Compound; Space group; System; observed; Functional; Remark; Result
(001)-oriented rock-salt silver chloride surface; Fm-3m, #225; film thickness 13.6 Å; bulk AgCl (rock-salt, Fm-3m): band gap 3.2 eV (300 K, indirect); HSE03; -; calculated energy gap 2.2 eV
ScSbSeTe2; R3m, #160; -; -; LDA; doubtful: it includes the strain energy of another functional's geometry; formation energy per atom -0.7 eV per atom